DFT results

revTPSS gives a sheet of InGaTe2 (remark: doubtful) an E_vac − E_VBM of 5.40 eV.

DFT-r2SCAN predicts that a sheet of HfS3 has an E_vac − E_VBM of 6.17 eV.